CsHg2GaSe4 in I222, (001) surface, 13.7 Å film by DFT (LDA) -> E_vac − E_VBM 5.64 eV
KSrSb in P6₃/mmc by DFT-PBEsol -> formation energy from the elements -0.80 eV atom⁻¹
HfAuZn₄ in P6/mmm, (112̄0) facet, 6.4 Å thick film by DFT-r2SCAN -> electronic density of states near the Fermi level (within about 0.2 eV) 0.410 states/eV per atom
Nb₂TaMo in Fm3̄m by DFT-r2SCAN -> cell length a 6.517 Å, mass per unit volume 11.10 g/cm^3, average distance from each atom to its closest neighbor 2.822 Å, average distance from Ta to its 8 nearest neighbors 2.822 Å
CaNi₄AsP₂ in P4/mmm, sulfur incorporated on the phosphorus sublattice (S_P), 1-in-8 replacement by DFT-r2SCAN -> energy of substitution 0.26 eV
alpha-cristobalite SiO₂ in P4₁2₁2, (1 0 1) facet, 8.2 Å thick film by HISS -> E_vac − E_VBM 10.68 eV; vs experimental value: SiO2 (amorphous): ionisation energy = 9.4 eV
CaRh₂GaSi in P4/nmm by r²SCAN+SOC -> electronic density of states near the Fermi level (within about 0.2 eV) 0.332 states/eV per atom
Zr₃GaN₂ in P6₃/mmc by r²SCAN+SOC -> electronic density of states near the Fermi level (within about 0.4 eV) 0.410 states/eV per atom
S in P3₂21, substitutional cadmium (Cd_S) (site 1 of 2), 3.7% Cd-doped by LMBJ -> calculated largest Eg near the Fermi energy 1.835 eV, calculated energy separation between the highest filled and lowest empty states 1.835 eV; vs experimental value: undoped S (Fddd): band gap = 2.65 eV (direct)
SnPt₂O₆ in C2/m by rVV10 -> frequency of the lowest Γ-point optical mode (negative values denote imaginary frequencies) 69.82 cm⁻¹
Cu3Au-type TiPt₃, tantalum incorporated on the titanium sublattice (Ta_Ti), 1-in-8 replacement by WC -> electronic density of states near the Fermi level (within about 0.4 eV) 0.929 states/eV per atom
RhNi₄Al₅ in P4/mmm by DFT-HSE06 (remark: doubtful: it includes the strain energy of another functional's geometry) -> formation energy from the elements -0.84 eV atom⁻¹
In₃GaTeSeS₂ in Pm by DFT-r2SCAN (remark: doubtful: it relaxed to a cell whose proportions differ from the given one's by over 8%) -> average volume per atom 28.0 A^3/atom
CoCl3 in R-3, sheet, 2 layers by r²SCAN+rVV10 -> average distance from each atom to its closest neighbor 2.237 Å, thickness between the outermost atoms 8.200 Å, mean spacing of neighbouring layers 5.667 Å
Pb2HfRuO6 in I4/m, (100) surface, 8.5 Å film by DFT-r2SCAN -> E_surf 1.21 J/m²
Sc4Au3In in R-3m by PET-MAD-S 1.6 (machine-learned potential) (remark: without LO-TO splitting) -> highest phonon wavenumber at q = 0 (without LO–TO splitting) 222 cm⁻¹